formula, case, theory, remark, result
amorphous Si3N4 surface with 4.3 NH2 nm⁻² and 4.3 NH nm⁻², "reaction [C2H3O2]* + MoCl5 → Cl* + [C2H3O2]MoCl4 at a full inhibitor layer of acetic acid (bound by AcOH + NH2* → C2H3O2* + NH3; 4.3 per nm²), cell footprint 1.16 nm²", rev-vdW-DF2//r²SCAN+rVV10, not checked against measurements; its edge-sharing tetrahedra may be unusually reactive; one patch of a glass that a learned potential made; the slab has a lower form, "reaction energy to the adsorbed products, relative to the separated reactants -0.29 eV; ΔE_rxn (separated reactants → separated products) -0.04 eV"
hydrogenated a-SiCN containing 21 atom % H (Si46N32C26H28 supercell), "one NO molecule, at rest in the lowest-energy site of one cell, centered 2.27 Å from the nearest atom of the pristine glass, shortest contact N–H 2.18 Å", r²SCAN+rVV10, "the glass is a bond-switching model; the search can miss sites where the gas takes an electron or reacts; for the intact gas, which may also react with the glass; the gas is partly an ion, which semilocal DFT favours; another electronic state may be lower", highest harmonic eigenfrequency of the guest with the glass immobilised 1540 1/cm; harmonic vibrational frequency of the guest's 2nd highest mode with the glass atoms frozen 130 1/cm; 3rd highest harmonic vibrational wavenumber of the guest in the rigid glass 110 1/cm; 4th highest guest harmonic frequency in the frozen-host approximation 90 1/cm; 5th highest guest harmonic frequency in the frozen-host approximation 80 1/cm; 6th highest guest harmonic frequency in the frozen-host approximation 50 1/cm
"methylated a-SiO2 slab modeling SiOCH, bearing 2.8 Si-CH3 groups and 1.4 OH groups per nm²", "reaction O-H* + Ru(cymene)(chd) → O-Ru(chd)(cymene·H)* (Ru(cymene)(chd) = (1,3-cyclohexadiene)(p-cymene)ruthenium), cell footprint 1.45 nm²", optB88-vdW//r²SCAN+rVV10, not checked against measurements; one patch of a glass that a learned potential made; the slab may have a lower form, "reaction energy to the adsorbed products, relative to the separated reactants -0.56 eV"
SiF2(ads) on PtSi(011) (b < a < c setting) with outermost Si layer, -, RPBE//rev-vdW-DF2, the same calculation in rev-vdW-DF2 missed its lab check, ΔE_ads (negative for stable adsorption) -1.45 eV; formation energy w.r.t. HF(g) + SiH4(g) + H2(g) -2.34 eV
Si, "Zn(Si)-Ni(i) associate, N↑ − N↓ equivalent to 2 μB at q = 0 and 1 μB at q = -1", HSE06 hybrid DFT, "the spin is unsure; from an extrapolated curve; such barriers missed their lab check, and real ones can be far lower", "classical activation energy for electron capture at charge 0, from the CC diagram 0.53 eV"
"aqueous reaction Si(NH2)(OH)2-N(SiH3)2 + OH⁻ (Si–N scission, SiN_x cluster model)", "associative pathway, 3 additional explicit waters, etchant concentration 1 mol/L", PBE0-D3(BJ)/SMD//B3LYP-D4, "this method missed its lab check; in ωB97M-V/SMD it lies below a neighboring minimum, so is no barrier from that side", Gibbs energy ΔG of transition state 3 (hydrogen transfer step) with respect to infinitely separated reactants at 25 °C 19.0 kJ/mol
reaction Si2* → 2 Si* on Ru/Si-terminated CsCl-type RuSi(110), -, rev-vdW-DF2, -, "dTS(Si–Si) of the breaking bond 3.58 angstrom; ν‡ (magnitude of the imaginary frequency, fixed slab) 102 1/cm; transition-state net Bader charge of the adsorbate 0.79 e; ZPE correction to Ea,fwd -0.02 eV"
gas-phase dissociative ionization e⁻ + AlCpCl2 → AlCpCl⁺ + Cl + 2 e⁻, -, B2GP-PLYP-D3(BJ)//ωB97X-D3(BJ), not checked against measurements, thermochemical threshold Eth(0 K) 10.64 eV
AlN, "C(i), charge state +2, free-carrier scattering neglected, defect concentration 1 × 10²⁰ cm⁻³, directionally averaged", PBEsol (partly with r²SCAN force constants) + T-matrix and Boltzmann transport, "the same calculation in r2SCAN missed its lab check on dopants that give free carriers; the defect's scattering is probably a little low; from a small supercell, whose images affect the defect strongly", phononic thermal conductivity kph at 200 K 163 W m⁻¹ K⁻¹; phononic thermal conductivity kph at 400 K 91.6 W m⁻¹ K⁻¹; phononic thermal conductivity kph at 600 K 66.9 W m⁻¹ K⁻¹
the second transition state in the aqueous cleavage of the P-O bond of PO(OH)2-OSi(OH)3 (a cluster model of phosphosilicate glass) by water (helped by H3PO4), "3 further explicit waters, etchant at 1 mol/L, associative path; at this point: P-O breaks and 2 H transfers", ωB97M-V/SMD//B3LYP-D4, -, Wiberg bond index of the P–O bond to the leaving group 0.29; intrinsic atomic orbital partial charge on the central phosphorus atom 2.25 e; q_IAO(leaving O) -1.03 e
"TiN(111), with a full layer of O in the places of the next N, and H on one O in three", "surface O atom (bonded to H, and to C of the adsorbate; donating an H bond to O; 2.0 Å above the adsorbate-free surface's top heavy atom) beside reacted butanal (turned into C4H9O2 (with OH from the slab, on Ti)), coverage 1.08 per nm²", r²SCAN+rVV10, an idealized termination; other products may be lower, bond distance R(O–H) 0.97 angstrom; bond length between surface O and adsorbate C 1.37 angstrom; d(H···O) of the donated H-bond 1.96 angstrom
the aqueous cleavage of the Si-N bond of Si(NH2)(OH)2-NHSiH3 (a cluster model of silicon nitride) by OH⁻, "3 further explicit waters, etchant at 1 mol/L, associative path", ωB97M-V/SMD//B3LYP-D4, "this method missed its lab check; in ωB97M-V/SMD it lies below a neighboring minimum, so is no barrier from that side", "Gibbs free energy of the fourth transition state (H transfer) relative to the separated reactants at 25 °C 40.4 kJ/mol; Gibbs energy of the fifth transition state relative to the separated reactants (Si-N breaks and H transfer, 25 °C) 39.4 kJ/mol"
gaseous Al(Me-amd)⁺, "doublet, cation of: (N,N'-dimethylacetamidinato)aluminium", ωB97X-D3(BJ), -, zero-point vibrational energy 3.624 eV
Co(CO)2(ads) → Co(CO)(ads) + CO(ads) on CoSi2(111) with Si termination, -, r²SCAN+rVV10//rev-vdW-DF2, the same calculation in rev-vdW-DF2 missed its lab check, activation energy (Ea) relative to the adsorbed reactant state 0.02 eV
freestanding anatase-phase (I41/amd) TiO2 nanosheet with (112) faces and 6 cation layers, with 1 adsorbed H2O per face in a 29 Å² surface unit cell, one-shot HSE06 on r²SCAN+rVV10 orbitals and geometries, the same calculation in r2SCAN+rVV10 missed its lab check, "specific surface energy (mean of both faces, relative to the crystal and free H2O at 0 K) 0.28 J/m^2; average adsorption energy E_ads per H2O molecule, referenced to the clean slab (negative if favourable) -1.048 eV"
a-HfO2 with a surface OH coverage of 6.7 per nm², "reaction O-H* + ZrCl4 → O-ZrCl3* + HCl, 1.19 nm² supercell, gas pressure 10 Pa", transition-state theory on optB88-vdW//r²SCAN+rVV10, r2SCAN+rVV10 missed its lab check on sticking probabilities; one patch of a glass that a learned potential made; with estimated vibrations, log10 of the reactive uptake coefficient at 250 °C 0.0